Calculated properties

Compound; Space group; Case; Method; Remark; Result
rhombohedral Al2B3P4As; R3m; -3% biaxial strain in the (0001) plane; DFT (r2SCAN); -; ε⊥ (normal to the (0001) plane) 0.996 %
trigonal InScB2N4; P3m1; on the lattice of InAlB2N4; HSE03; -; "computed direct band gap 2.527 eV; optical transition energy (median) 8.315 eV"
V4Mo3Ru2; P-3m1; at 8 GPa; AM05; -; average volume per atom 13.4 Å^3/atom
EuCa2Sn4; Immm; -; DFT (r2SCAN); -; enthalpy of formation -0.63 eV per atom
trigonal IrNi7Ge4; P-3m1; -; hybrid DFT (HSE06); -; computed electronic band gap 0.00 eV
tetragonal TaTcIrAl; P4/nmm; -; DFT (r2SCAN); -; average volume per atom 14.9 Å^3/atom
monoclinic In4GaAlSb6; Cm; -; PET-MAD-S 1.6 (machine-learned potential); -; compression modulus 45 GPa
tetragonal MgSc2Ir; P4/mmm; +1% biaxial strain in the (110) plane; DFT (LDA); -; average volume per atom 19.4 Å^3/atom
triclinic C14H4Te12; P-1; -; r²SCAN+D3(BJ); -; "density 4.518 g/cm^3; average nearest-neighbor distance 1.576 Å; unit-cell parameter a 6.881 Å; cell parameter along the b axis 6.909 Å; lattice parameter c 14.03 Å; average of the 2 shortest interatomic distances from the Te site 2.107 Å"
tetragonal TaAgGa2; P4/mmm; -; MS2; -; "DOS near EF (about ±0.2 eV) 0.291 states/eV per atom; Fermi-surface average of vF 6.363 10⁵ m/s"
tetragonal Ti3Pd5; P4/mmm; +1.2% uniaxial strain along [100]; DFT (r2SCAN); -; average volume per atom 15.4 Å^3/atom
hcp Au; P63/mmc; -; DFT (LDA); -; "DOS near EF (about ±0.2 eV) 0.296 states/eV per atom; Fermi-surface average of vF 12.95 10⁵ m/s"
rhombohedral Ge2BiNbO6; R3; -; optB88-vdW; -; orientationally averaged effective hole mass (harmonic average) 0.776 m₀
tetragonal Zr5Ir4Co; P4/mmm; -; SevenNet-l3i5 (machine-learned potential); -; "C44 27.31 GPa; Hill-averaged Poisson ratio 0.445"
MgTi2Pt9; P4/mmm; -; SOGGA; doubtful: it includes the strain energy of another functional's geometry; enthalpy of formation -0.82 eV per atom
Sc2S2Se; Immm; +1.5% shear strain between [001] and [100]; WC; -; orientationally averaged effective hole mass (harmonic average) 0.323 m₀